Simulation summary

ordered WS0.5Se1.5 (P-6m2) was studied in PBE+D3(BJ), where its ΔHf equals -0.65 eV atom⁻¹.
Bi2HgO6 (P4_2/mnm) was studied in DFT (PBE), where its cell volume per atom equals 15.0 Å³ per atom.
Within DFT-LDA, a sheet of ZrSeTe is found to have a density of states N(E) averaged over approximately EF ± 0.2 eV of 0.255 states/eV per atom and an average in-plane Young's modulus Y2D of 52.19 N/m.
Within DFT (PBEsol), NbTiV2Si4 (Pmmm) (+2% biaxial strain in the (010) plane) is found to have a computed E_gap of 0.00 eV.